First-principles data

Calculations on a neutral K vacancy (12-fold site) in K3Cu2F7 (I4/mmm) (24-atom cell) with GGA-PBEsol yield a density of states within about 0.4 eV of the Fermi level of 0.312 states/eV per atom, a net spin moment of the cell of 0.009 μB and a largest spin moment on one atom of 0.277 μB. Calculations on triclinic Pt₂Rh₃Ir₂ (P1̄) with HISS yield a density of states within about 0.4 eV of the Fermi level of 0.802 states/eV per atom.